Stillinger-Weber (force field) gives Hg2Cd5S4Se3 (space group R3m) a volume of 26.1 Å³/atom.

r²SCAN gives C4H12I4N2 (space group P-1) (at 8 GPa) (remark: without LO-TO splitting) a top zone-centre optical mode of 3241 1/cm.

AM05 gives BaRhO6Cl (space group P312) (remark: doubtful: it includes the strain energy of another functional's geometry) a formation enthalpy of -0.67 eV per atom.

HSE06 gives SnZnS2 (space group P63mc) (on the lattice of SnZnSe2) an electron effective mass m* of 0.47 m_0.

SevenNet-0 (machine-learned potential) predicts that Y2BiTe (space group P4/mmm) has a volume of 30.7 Å³/atom.

HSE06 gives Nb5MoSn2 (space group P-4m2) (-3% biaxial strain in the (001) plane) an average DOS within approximately ±0.2 eV of the Fermi level of 0.534 states/eV per atom.

r2SCAN-L predicts that Cu2HgSiSeTe3 (space group Cm) (Cm order with 50% unlike pairs) (remark: doubtful: it includes the strain energy of another functional's geometry) has a formation enthalpy of -0.08 eV per atom.

r²SCAN gives Ta8NbV5 (space group Pm) (-3% uniaxial strain along [100]) a d_max from Nb to its first coordination shell of 2.881 Å and a mean lateral strain ε_lat of 1.329 %.